r2SCAN+D3(BJ) gives Al$_{2}$N$_{5}$Sc$_{2}$Y (R3m) a direction-averaged hole mass m$_{h}$ (harmonic mean) of 0.428 mₑ.